Computed values

Al6SbP2As3 (P31m) by GFN1-xTB (tight binding) → volume per atom 22 Å³ per atom